DFT results

* bare Ru(0001) against ZrO2(-111) (monoclinic, hydroxylated, 4.5 bridging OH per nm²), initial uptake of (ethylcyclopentadienyl)(pyrrolyl)ruthenium with no inhibitor, precursor gas at 10 Pa: transition-state theory on rev-vdW-DF2//r2SCAN+rVV10 (no better than guessing on published processes) (remark: this method missed its lab check on sticking probabilities; first steps on ideal surfaces, not a film's selectivity; the limits are for a further step that takes 1 s or no time; this approach missed its lab check on selectivity; uptake on Ru(0001) may be too high; uptake on ZrO2 is rough) lower limit of log10 r_uptake(Ru(0001)) − log10 r_uptake(ZrO2) at 150 °C 0.0, upper limit of log10 of the uptake rate on Ru(0001) over that on ZrO2 at 150 °C 6.8